DFT results

r2SCANh gives As1 Na1 Te2 (space group Cc) a calculated direct band gap of 1.62 eV and a theoretical density of 4.48 g cm⁻³.
r2SCAN gives Al1 Co1 Sc1 (space group Pnma) a volume per atom of 15.4 Å3/atom.
r2SCAN gives Rb2CrO4 (space group Pnma) a magnetization M of 0.00 μB/atom.
r2SCAN predicts that YBeC (space group P-6m2) has an E_f of -0.33 eV atom⁻¹.
PBE gives Cr1 La2 Mn1 O6 (space group P2_1/c) a volume per atom of 12.1 Å3/atom.
HSE06+D3 predicts that Cs1 I5 La2 (space group Cmcm) has an E_f of -1.62 eV atom⁻¹.
PBE0 gives Ba1 F6 Pb2 (space group P321) a calculated direct band gap of 5.76 eV, a calculated band gap including spin-orbit coupling of 4.95 eV, a theoretical density of 7.17 g cm⁻³ and a formation energy ΔEcp relative to the most competing phases of 34 meV per atom.
r2SCAN predicts that Cu1 Pm1 Si1 (space group I4_1md) (remark: 4f moments left out) has a magnetization M of 0.04 μB/atom.